{"compound": "Ti2SbP", "space_group": "P63/mmc", "method": "r2SCAN", "electrons per atom (filled shells, Ti 3d)": 3.0, "band centre from the Fermi level (filled shells, Ti 3d) [eV]": -2.22, "electrons per atom (filled shells, Sb 5s)": 1.6, "band centre from the Fermi level (filled shells, Sb 5s) [eV]": -9.70, "electrons per atom (filled shells, Sb 5p)": 3.7, "band centre from the Fermi level (filled shells, Sb 5p) [eV]": -3.03}
{"compound": "hexagonal Hf3Zr3RhBi2", "space_group": "No. 189", "method": "r2SCAN", "electrons per atom (filled shells, Hf 5d)": 3.0, "band centre from the Fermi level (filled shells, Hf 5d) [eV]": -1.89, "electrons per atom (filled shells, Zr 4d)": 3.2, "band centre from the Fermi level (filled shells, Zr 4d) [eV]": -1.70, "electrons per atom (filled shells, Rh 4d)": 8.2, "band centre from the Fermi level (filled shells, Rh 4d) [eV]": -3.35}
{"compound": "orthorhombic WFe4Ge", "space_group": "No. 74", "method": "r2SCAN", "electrons per atom (filled shells, W 5d)": 5.2, "band centre from the Fermi level (filled shells, W 5d) [eV]": -3.11, "electrons per atom (filled shells, Fe 3d)": 6.8, "band centre from the Fermi level (filled shells, Fe 3d) [eV]": -2.78, "electrons per atom (filled shells, Ge 4s)": 1.4, "band centre from the Fermi level (filled shells, Ge 4s) [eV]": -9.95}
{"compound": "In6Sn2Bi", "space_group": "C2/c", "method": "r2SCAN", "electrons per atom (filled shells, In 5s)": 1.3, "band centre from the Fermi level (filled shells, In 5s) [eV]": -4.81, "electrons per atom (filled shells, In 5p)": 1.7, "band centre from the Fermi level (filled shells, In 5p) [eV]": -3.44, "electrons per atom (filled shells, Sn 5s)": 1.5, "band centre from the Fermi level (filled shells, Sn 5s) [eV]": -6.69}
{"compound": "τ-boride Ti2Co21B6", "method": "r2SCAN", "electrons per atom (filled shells, Ti 3d)": 2.9, "band centre from the Fermi level (filled shells, Ti 3d) [eV]": -2.44, "electrons per atom (filled shells, Co 3d)": 7.8, "band centre from the Fermi level (filled shells, Co 3d) [eV]": -2.56, "electrons per atom (filled shells, B 2p)": 2.9, "band centre from the Fermi level (filled shells, B 2p) [eV]": -4.66}
{"compound": "orthorhombic La2NiCu3", "space_group": "No. 25", "method": "r2SCAN", "electrons per atom (filled shells, La 5d)": 2.4, "band centre from the Fermi level (filled shells, La 5d) [eV]": -2.31, "electrons per atom (filled shells, La 4f)": 0.2, "band centre from the Fermi level (filled shells, La 4f) [eV]": -1.88, "electrons per atom (filled shells, Ni 3d)": 8.9, "band centre from the Fermi level (filled shells, Ni 3d) [eV]": -1.58}
{"compound": "tetragonal Nb5Mo4Ni", "space_group": "No. 123", "method": "r2SCAN", "electrons per atom (filled shells, Nb 4d)": 4.2, "band centre from the Fermi level (filled shells, Nb 4d) [eV]": -2.27, "electrons per atom (filled shells, Mo 4d)": 5.3, "band centre from the Fermi level (filled shells, Mo 4d) [eV]": -2.10, "electrons per atom (filled shells, Ni 3d)": 8.7, "band centre from the Fermi level (filled shells, Ni 3d) [eV]": -2.47}
{"compound": "orthorhombic Sm2Tl", "space_group": "No. 59", "method": "r2SCAN", "electrons per atom (filled shells, Sm 5d)": 2.1, "band centre from the Fermi level (filled shells, Sm 5d) [eV]": -1.29, "electrons per atom (filled shells, Tl 6s)": 1.3, "band centre from the Fermi level (filled shells, Tl 6s) [eV]": -6.72, "electrons per atom (filled shells, Tl 6p)": 2.4, "band centre from the Fermi level (filled shells, Tl 6p) [eV]": -1.46}